DFT results

## HfNbIr2 [P4/mmm]
r2SCAN meta-GGA results
modulus of the niobium nuclear quadrupole coupling e²Qq/h: 5.24 MHz
Nb NQR frequency ν_NQR (highest line): 0.873 MHz

## Ti2ULi6N6 [P-31m]
r2SCAN meta-GGA results
modulus of the titanium nuclear quadrupole coupling e²Qq/h: 2.20 MHz
Ti NQR frequency ν_NQR (highest line): 0.471 MHz
electric field gradient Vzz at N: -1.74 ×10²¹ V/m²
N-site field-gradient asymmetry parameter: 0.19
modulus of the nitrogen nuclear quadrupole coupling e²Qq/h: 0.859 MHz
N NQR frequency ν_NQR (highest line): 0.685 MHz

## BiZr2S [R3m]
r2SCAN meta-GGA results
modulus of the sulfur nuclear quadrupole coupling e²Qq/h: 2.68 MHz
S NQR frequency ν_NQR (highest line): 1.34 MHz

## TaBa2Se2S2 [I4/mmm]
r2SCAN+rVV10 results
modulus of the sulfur nuclear quadrupole coupling e²Qq/h: 2.92 MHz
S NQR frequency ν_NQR (highest line): 1.67 MHz

## CoLa4Ca [P21/m]
r2SCAN meta-GGA results
modulus of the cobalt nuclear quadrupole coupling e²Qq/h: 44.4 MHz
Co NQR frequency ν_NQR (highest line): 9.51 MHz

## PdBaSb3 [Cmcm]
r2SCAN+rVV10 results
modulus of the palladium nuclear quadrupole coupling e²Qq/h: 58.4 MHz
Pd NQR frequency ν_NQR (highest line): 16.3 MHz

## CuCr2O5 [C2/c]
r2SCAN+U results
modulus of the chromium nuclear quadrupole coupling e²Qq/h: 11.8 MHz
Cr NQR frequency ν_NQR (highest line): 6.79 MHz

## GaCrTi3Se8 [R3m]
r2SCAN meta-GGA results
modulus of the chromium nuclear quadrupole coupling e²Qq/h: 3.27 MHz
Cr NQR frequency ν_NQR (highest line): 1.66 MHz
electric field gradient Vzz at Ti: 3.53 ×10²¹ V/m²
Ti-site field-gradient asymmetry parameter: 0.45
modulus of the titanium nuclear quadrupole coupling e²Qq/h: 21.1 MHz
Ti NQR frequency ν_NQR (highest line): 4.42 MHz

## Ir3MgSc2 [Cmmm]
r2SCAN meta-GGA results
modulus of the magnesium nuclear quadrupole coupling e²Qq/h: 1.31 MHz
Mg NQR frequency ν_NQR (highest line): 0.389 MHz

## TcK2Cs3O6 [C2/m]
r2SCAN meta-GGA results
modulus of the technetium nuclear quadrupole coupling e²Qq/h: 7.00 MHz
Tc NQR frequency ν_NQR (highest line): 1.16 MHz

## Bi2ZnHg2Cs4 [C2/m]
r2SCAN+rVV10 results
modulus of the zinc nuclear quadrupole coupling e²Qq/h: 43.3 MHz
Zn NQR frequency ν_NQR (highest line): 13.0 MHz
electric field gradient Vzz at Bi: -24.4 ×10²¹ V/m²
Bi-site field-gradient asymmetry parameter: 0.85
modulus of the bismuth nuclear quadrupole coupling e²Qq/h: 249 MHz
Bi NQR frequency ν_NQR (highest line): 39.0 MHz

## RbKCl2F2 [I4mm]
r2SCAN meta-GGA results
modulus of the potassium nuclear quadrupole coupling e²Qq/h: 0.597 MHz
K NQR frequency ν_NQR (highest line): 0.299 MHz

## ZnLaGe [P63/mmc]
r2SCAN meta-GGA results
modulus of the germanium nuclear quadrupole coupling e²Qq/h: 19.7 MHz
Ge NQR frequency ν_NQR (highest line): 3.28 MHz

## Zn6TiZr2 [P6/mmm]
r2SCAN meta-GGA results
modulus of the titanium nuclear quadrupole coupling e²Qq/h: 32.1 MHz
Ti NQR frequency ν_NQR (highest line): 6.87 MHz
electric field gradient Vzz at Zn: 5.52 ×10²¹ V/m²
Zn-site field-gradient asymmetry parameter: 0.41
modulus of the zinc nuclear quadrupole coupling e²Qq/h: 16.3 MHz
Zn NQR frequency ν_NQR (highest line): 4.73 MHz

## Al4InAg3Sr2 [P-4m2]
r2SCAN meta-GGA results
modulus of the indium nuclear quadrupole coupling e²Qq/h: 126 MHz
In NQR frequency ν_NQR (highest line): 21.1 MHz

## Li6Ir2Ge [R-3m]
r2SCAN meta-GGA results
modulus of the germanium nuclear quadrupole coupling e²Qq/h: 87.6 MHz
Ge NQR frequency ν_NQR (highest line): 14.6 MHz

## ZnAu4Nb [P4/mmm]
r2SCAN meta-GGA results
modulus of the zinc nuclear quadrupole coupling e²Qq/h: 2.11 MHz
Zn NQR frequency ν_NQR (highest line): 0.633 MHz

## Mn2Ca2C2N [C2/m]
r2SCAN meta-GGA results
modulus of the manganese nuclear quadrupole coupling e²Qq/h: 26.8 MHz
Mn NQR frequency ν_NQR (highest line): 7.99 MHz
electric field gradient Vzz at C: -1.14 ×10²¹ V/m²
C-site field-gradient asymmetry parameter: 0.85
electric field gradient Vzz at N: -0.99 ×10²¹ V/m²
N-site field-gradient asymmetry parameter: 0.70

## Hf2MgSc [P4mm]
r2SCAN meta-GGA results
modulus of the magnesium nuclear quadrupole coupling e²Qq/h: 2.94 MHz
Mg NQR frequency ν_NQR (highest line): 0.882 MHz

## Ga2Ir2Na [P4/mbm]
r2SCAN meta-GGA results
modulus of the gallium nuclear quadrupole coupling e²Qq/h: 23.0 MHz
Ga NQR frequency ν_NQR (highest line): 11.6 MHz

## SnNi2LaN [Cmcm]
r2SCAN meta-GGA results
modulus of the nickel nuclear quadrupole coupling e²Qq/h: 5.76 MHz
Ni NQR frequency ν_NQR (highest line): 3.16 MHz
electric field gradient Vzz at Sn: -4.14 ×10²¹ V/m²
Sn-site field-gradient asymmetry parameter: 0.92
electric field gradient Vzz at N: 2.82 ×10²¹ V/m²
N-site field-gradient asymmetry parameter: 0.01

## NbZr2Se4 [C2/m]
r2SCAN meta-GGA results
modulus of the niobium nuclear quadrupole coupling e²Qq/h: 26.5 MHz
Nb NQR frequency ν_NQR (highest line): 4.21 MHz

## ordered MnSb0.5As0.5 [P-6m2]
r2SCAN meta-GGA results
modulus of the antimony nuclear quadrupole coupling e²Qq/h: 12.8 MHz
Sb NQR frequency ν_NQR (highest line): 3.83 MHz
electric field gradient Vzz at As: 2.56 ×10²¹ V/m²
As-site field-gradient asymmetry parameter: 0.00
modulus of the arsenic nuclear quadrupole coupling e²Qq/h: 19.3 MHz
As NQR frequency ν_NQR (highest line): 9.64 MHz

## Al2Au3Mg2 [C2/m]
r2SCAN meta-GGA results
modulus of the aluminum nuclear quadrupole coupling e²Qq/h: 5.68 MHz
Al NQR frequency ν_NQR (highest line): 1.70 MHz